{"formula": "Nb3SI3Br4", "sg": "P3m1", "xc": "DD-r2SCANH with spin-orbit coupling", "calculated VBM–CBM gap [eV]": 1.56}